Calculated properties

formula, space group, case, method, remark, result, lab value
CInZr2, R-3m, -, r2SCAN, -, K0 125 GPa, CInZr2 (MAX 211): bulk modulus 127 GPa (anvil cell compression)
(01-13) C16Si15Ti surface, P3m1, -, r2SCAN, may be polar, surface energy 3.23 J/m2, -
(001) Ag3HfPd2 surface, P4/mmm, -, PBEsol, -, surface energy 1.27 J/m2, -
(0001) Ga3LiP4Sn surface, P3m1, -, r2SCAN+rVV10, may be polar, surface energy 0.71 J/m2, -
chalcopyrite CdGeAs2, I-42d, (102) surface, r2SCAN+rVV10, -, surface energy 0.72 J/m2, -
Ge2O3, R-3c, -, HSE06, -, computed bandgap 3.50 eV, -
IrNbNi, Pnma, -, r2SCAN, -, ΔEf -0.43 eV atom⁻¹, -
K2NaS3SbSe, P21, -, r2SCAN+rVV10, -, hydrostatic charge constant (dh) 1.0 pC/N; lowest principal piezoelectric d coefficient (E ∥ polar axis) -13.2 pC/N; highest piezoelectric charge constant in shear 52.6 pC/N; maximum thickness-shear mode (TSM) coupling k² 19.3 %, -